DFT results

At the PBEsol level, O at a vacancy of Ru near Ru on Al's site in Ru2Al3 (I4/mmm, no. 139) (replacing one 2a Al atom) (remark: not checked against measurements) shows a formation energy relative to the O_i–V_Al pair, vacancy on the 2an Al site of -1.44 eV.